We ran PBEsol on HSE06 geometries on a magnesium substitutional on silicon in 4H-SiC (4H polytype, charge -1, spin 1/2, on the quasi-cubic site of Si, about Cs symmetry, nucleus: C with 4 Si at 1.88 to 1.89 Å, 2.97 Å from the atom with the most spin, mean of 2 alike) (remark: a mean over unlike nuclei or directions) and found that its isotropic ¹³C hyperfine coupling constant is 1.68 MHz, its axial component b of the carbon-13 hyperfine tensor (A∥ = a + 2b) is 1.60 MHz and its net spin within the atom's Voronoi cell is 0.013 electrons. When TaF5* + AlI2* -> TaF4* + AlFI2* on Al-terminated Al3Ta (110) is calculated with rev-vdW-DF2, the breaking Ta-F bond distance at the TS is 2.60 angstrom, the F-Al bond length in the transition state (forming bond) is 2.63 angstrom, the absolute value of the transition-state imaginary frequency, frozen slab is 150 cm^-1, the net QTAIM charge on the adsorbate in the transition state is -2.59 e and the ZPE correction to the forward barrier is -0.02 eV. When PH2* dissociation to PH* + H* on Si-terminated RhSi(011), a MnP-type structure indexed with b < a < c is calculated with harmonic transition-state theory on rev-vdW-DF2 (remark: this method missed its lab check on barriers), the 200 °C forward rate constant, log10(k/s⁻¹) is 8.9, the 300 °C forward rate constant, log10(k/s⁻¹) is 9.7, the 400 °C forward rate constant, log10(k/s⁻¹) is 10.2 and the log10 of the reverse rate coefficient in s⁻¹ per surface site at 300 °C, for unit coverages of the reacting species is 8.1. When one He atom in amorphous-phase Ga2O3 (at rest in the deepest energy well of a single cell, centered 2.43 Å from the closest atom of the undisturbed matrix, with a closest contact of 2.50 Å between He and O) is calculated with r2SCAN+rVV10 (remark: a learned potential made the glass), the QTAIM charge of He is -0.02 e, the max. atomic displ. (host atoms) is 0.07 angstrom and the distortion energy of the glass matrix is 0.02 eV. When Be on W's site in 2H-WSe2 [P63/mmc] is calculated with HSE06 (remark: a lower state may be missing), the lowest charge state that is stable is -2 e. We ran PBEsol (partly with r2SCAN force constants) + T-matrix and Boltzmann transport on a hydrogen substitutional on nitrogen in β-Si3N4 (N 2c site on the threefold axis, +2 charge state, free-carrier scattering neglected, defect concentration 1 × 10²⁰ cm⁻³) (remark: the same calculation in r2SCAN missed its lab check on dopants that give free carriers; this method makes the pure crystal's conductivity far too high; rough, as a distortion around the defect is nearly unstable) and found that its avg. phonon-defect scattering rate (ΔM only, f = 2 THz) is 0.031 ns⁻¹, its avg. phonon-defect scattering rate (ΔM only, f = 3 THz) is 0.19 ns⁻¹, its avg. phonon-defect scattering rate (ΔM only, f = 4 THz) is 0.36 ns⁻¹, its avg. phonon-defect scattering rate (ΔM only, f = 6 THz) is 2.2 ns⁻¹, its avg. phonon-defect scattering rate (ΔM only, f = 8 THz) is 11 ns⁻¹ and its avg. phonon-defect scattering rate (ΔM only, f = 12 THz) is 25 ns⁻¹. We ran PBEsol on Gd-substituted rutile TiO2 (12-f.u. supercell, 2 Gd_Ti, 1 oxygen vacancy) (minimum-energy configuration among those tried, relaxed to σ = 0, SG P1, ideal rutile axes a ≤ b, one domain, 0 K, constant strain) (remark: the same calculation in r2SCAN+rVV10 missed its lab check; the rutile cell is partly reconstructed; the rutile cell can't hold a distortion that may lower it; seems to include a switch that may be irreversible; the cell is polar, so this may be a frozen ferroelectric's response; undoped rutile TiO2 comes out much too soft) and found that its c-axis large-signal dielectric constant κ for a ±1 MV/cm field swing is 144, its dielectric polarization induced by a c-axis bias of 1 MV/cm of the stiffer polarity is 4.80 μC/cm², its dielectric energy density at 1 MV/cm along the stiffer of the ±c directions is 2.28 J/cm³, its dielectric polarization induced by a c-axis bias of 1 MV/cm of the softer polarity is 20.50 μC/cm² and its electrostatic energy density stored under a field of 1 MV/cm applied in the softer sense of the c axis is 8.31 J/cm³. We ran optB88-vdW//r2SCAN+rVV10 on the reaction O-H* + MoO2Br2 → O-MoO2Br* + HBr on hydroxylated m-ZrO2(-111) with 4.5 × 10¹⁴ bridging OH/cm² (1.33 nm² of surface per supercell) (remark: r2SCAN+rVV10 missed its lab check on barriers; includes a rearrangement of the surface; the adsorbed molecule has a nearly broken bond) and found that its activation energy from the adsorbed state is 0.53 eV. When the H-transfer step from adsorbed SiHCl to the Cu(111) surface, SiHCl* → SiCl* + H* is calculated with harmonic transition-state theory on r2SCAN+rVV10//rev-vdW-DF2 (remark: the same calculation in rev-vdW-DF2 missed its lab check on barriers), the 200 °C forward rate constant, log10(k/s⁻¹) is 12.0, the 300 °C forward rate constant, log10(k/s⁻¹) is 12.2, the 400 °C forward rate constant, log10(k/s⁻¹) is 12.3 and the log10 of the reverse rate coefficient in s⁻¹ per surface site at 300 °C, for unit coverages of the reacting species is 10.2. We ran r2SCAN ΔSCF on r2SCAN+rVV10 geometries on a Ta atom (bonded to 5 O) of gaseous pentaethoxotantalum (Ta(OEt)5) (isolated molecule) (remark: its lab check passed, but lacked some of these elements; less sure for a transition metal in a compound) and found that its Ta 4f7/2 binding energy shift relative to Ta bonded to 5 Cl in gas-phase TaCl5 is -2.68 eV, its initial-state part of BE(Ta 4f7/2) − BE(4f7/2 of Ta bonded to 5 Cl in TaCl5 gas) is -2.81 eV and its final-state relaxation contribution to the Ta 4f7/2 chemical shift from tantalum bonded to 5 chlorine atoms in the free TaCl5 molecule is 0.13 eV. When an O atom (bonded to 2 Ga and 1 Zn; 2.67 Å from the defect) at an O vacancy holding one H (charge -1; as H on metal; the missing O was bonded to 1 Ga and 2 Zn; nearest metals Zn at 1.9 Å, Ga at 2.0 Å, Zn at 2.1 Å, Ga at 2.6 Å and Zn at 2.9 Å) in amorphous InGaZnO4 is calculated with r2SCAN (remark: such values missed their lab check; a learned potential made the glass; metals trap two of the electrons, and in HSE06 such forms are almost never as stable as charge +1; includes a lasting rearrangement of the glass), the C_Q(¹⁷O) is 4.51 MHz and the quadrupole asymmetry parameter η is 0.63. When a shorted capacitor of polar (Pca21) Hf0.5Zr0.5O2 (001) on W(110) and under Mo(110) (8 cation planes thick, ordered alloy, bcc W and bcc Mo strained to fit the film, abrupt single-domain model, polarization counted from cubic fluorite, polarized toward the top interface, planes counted from the interface that the polarization points away from) is calculated with r2SCAN+rVV10 (remark: not checked against measurements), the layer-projected DOS at the Fermi energy, cation layer 1 is 0.11 per eV per cation, the layer-projected DOS at the Fermi energy, cation layer 2 is 0.0064 per eV per cation, the layer-projected DOS at the Fermi energy, cation layer 3 is 0.00034 per eV per cation, the layer-projected DOS at the Fermi energy, cation layer 4 is 2.9e-05 per eV per cation, the layer-projected DOS at the Fermi energy, cation layer 5 is 4.7e-05 per eV per cation and the layer-projected DOS at the Fermi energy, cation layer 6 is 0.00057 per eV per cation.